Simulation summary

diamond cubic Si (Fd-3m, No. 227), Fe at an interstitial site paired with a substitutional Ge dopant, charge +1, spin 3/2, about Cs symmetry, nucleus: Si with 4 Si at 2.33 to 2.39 Å and 1 Fe at 2.47 Å, 2.47 Å from the atom with the most spin; DD-PBE0 on HSE06 geometries; integrated spin magnetization in the atom's Voronoi volume 0.029 electrons
alpha-quartz SiO<sub>2</sub> (P3<sub>2</sub>21, No. 154), P dopant on a Si site paired with a F dopant on an O site, charge -1, spin 1/2, about C1 symmetry, nucleus: P with 3 O at 1.62 to 1.74 Å and 1 Si at 2.47 Å, part of the defect and with the most spin; DD-PBE0 on HSE06 geometries (remark: this charge is never the stable one); integrated spin magnetization in the atom's Voronoi volume 0.407 electrons
4H-SiC (P6<sub>3</sub>mc, No. 186), Fe dopant on a Si site, 4H polytype, charge +2, spin 1, on the hexagonal site of Si, about C3v symmetry, nucleus: C with 4 Si at 1.88 to 1.90 Å, 4.74 Å from the atom with the most spin, mean of 6 alike; r2SCAN on HSE06 geometries (remark: may be spin-contaminated); integrated spin magnetization in the atom's Voronoi volume -0.015 electrons
monoclinic HfO2 (P21/c), N on O's site next to a vacancy of O, charge 0, spin 1/2, on the O site with 4 Hf at a mean 2.20 Å and the O site with 3 Hf at a mean 2.08 Å, about C1 symmetry, nucleus: Hf with 6 O at 2.03 to 2.23 Å, with the most spin; DD-PBE0 on HSE06 geometries; integrated spin magnetization in the atom's Voronoi volume 0.286 electrons